the reaction SiH2I2* → SiH2I* + I* on Si-terminated Mo3Si(110) precovered with 8.9 Cl per nm², 1.35 nm² cell by optB88-vdW//rev-vdW-DF2 (remark: the same calculation in rev-vdW-DF2 missed its lab check on clean surfaces' barriers; the layer rearranges into a higher form than its reference, and a lower one may exist; it binds differently on the clean surface) → change in apparent activation energy relative to the clean surface, both measured from the gas phase 4.27 eV
amorphous gallium-zinc oxide (1:1 Ga:Zn), O atom (bonded to 1 Ga and 2 Zn; 2.74 Å from the defect) at an O vacancy holding one H (charge -1; as H on metal; the missing O was bonded to 2 Ga and 2 Zn; nearest metals Ga at 1.7 Å, Zn at 2.1 Å, Ga at 2.3 Å, Zn at 2.4 Å and Zn at 2.8 Å) by r²SCAN (remark: not checked against measurements; a learned potential made the glass; it may ionize in a larger cell; metals trap two of the electrons; without the cell's charged background, about 0.2 eV higher per unit of positive charge; with the core hole its sign may differ) → initial-state O 1s core-level shift (CLS) from the mean O binding energy in the defect-free film -0.26 eV, defect-induced initial-state shift in the O 1s binding energy of the same atom 0.13 eV